DFT results

We ran r2SCAN molecular dynamics on the Te recoil in antimony telluride (tetradymite, 3 Sb neighbours, 140 atoms, 0 K, r2SCAN+rVV10 lattice, kick direction [0.09 0.91 -1 0.08], 16° off the nearest bond, impact parameter 0.8 Å at the Sb atom 2.9 Å downstream, one simulation after a 17.2 eV kick) and found that its final count of defect atoms (interstitials + shifted atoms + antisites) is 1, its number of same-species replacements is 0.00 and its distance between the initial and final positions of the primary knock-on atom (PKA) is 0.0 Å.